First-principles data

LDA predicts that a bilayer of MoSiGeN4 (N-Si-N-Mo-N-Ge-N from the bottom) midway between AbBcBbA BaAcAaB and AbBcBbA CbBaBbC stacking (stacking sequence read from the bottom up, capital letters denote anions) (remark: not checked against measurements) has an E − E(AbBcBbA BaAcAaB) of 35.82 meV per unit cell, an interlayer distance between facing atomic planes of 3.037 angstrom and an out-of-plane potential difference (top minus bottom, in vacuum) of -1048.7 mV. LDA predicts that a bilayer of WSiGeN4 (N-Ge-N-W-N-Si-N from the bottom) on MoSi2N4 in AbBcBbA CbBaBbC stacking (site order bottom to top, uppercase = anion, coherently strained layers) (remark: not checked against measurements) has an E − E(AbBcBbA BaAcAaB) of 38.97 meV per unit cell, an interlayer distance between facing atomic planes of 3.098 angstrom, an out-of-plane potential difference (top minus bottom, in vacuum) of 522.7 mV, an interlayer shear mode (SM) frequency for rigid layers of 7.1 1/cm and a rigid-layer LBM frequency of 21.6 1/cm. r2SCAN+rVV10 predicts that an antiparallel bilayer of WGe2N4 in AbBcBbA CbBaBbC stacking (stacking sequence read from the bottom up, capital letters denote anions) (remark: not checked against measurements) has an E − E(AbBcBbA BaAcAaB) of 48.85 meV per unit cell.